First-principles data

SrMg2As2O8 in R-3 by HSE06 => crystallographic density D<sub>x</sub> 4.263 g cm⁻³, nearest-neighbor distance averaged over all atoms 1.837 Å, a 4.984 Å, lattice constant c 22.49 Å, mean Sr-site bond distance (CN = 12) 2.968 Å
tetragonal Li<sub>2</sub>MgSnTe<sub>4</sub> in #82 by PET-OMat-S (machine-learned potential) (remark: without LO-TO splitting) => highest Γ-point phonon frequency 300 cm-1
trigonal Ti<sub>3</sub>TaTl<sub>2</sub>C<sub>2</sub> in #156, at 3 GPa by r2SCAN+SOC => DOS within ~0.2 eV of E<sub>F</sub> 0.329 states/eV per atom
C2H3N in P21/c, at 6 GPa by r2SCAN+D3(BJ) => hole eff. mass (directional harmonic avg.) 2.470 m₀